DFT results

Formula  Case  Theory  Bond-breaking Ti···I distance [Å]  Bond order (Mayer) of the Ti–I bond undergoing cleavage  Bond-breaking Si···H distance [Å]  Bond order (Mayer) of the Si–H bond undergoing cleavage  Ti-H distance (forming bond) [Å]  Mayer bond order of the forming Ti-H bond
gas-phase ligand-exchange TS for TiH₃I + SiH₄ → TiH₄ + SiH₃I  via the spin-singlet route  ωB97X-D3(BJ)  2.73  0.62  1.70  0.43  1.75  0.48